1. TaWRu6 in P4/mmm, no. 123: r2SCAN meta-GGA lattice constant a 3.859 Å, lattice constant c 7.720 Å, density 14.03 g/cm³, mean distance to the nearest neighbour 2.705 Å